Calculated properties

- Ga2O3 (amorphous), Ga atom (bonded to 5 O; to 4 O without the defect; 3.97 Å from the defect) at an O vacancy (charge 0; the missing O was bonded to 3 Ga; nearest metals Ga at 1.4 Å, Ga at 1.5 Å, Ga at 2.3 Å, Ga at 3.2 Å and Ga at 3.6 Å): r2SCAN (remark: such values missed their lab check; a learned potential made the glass) quadrupole coupling C_Q of ⁷¹Ga -20.3 MHz, field-gradient asymmetry η 0.52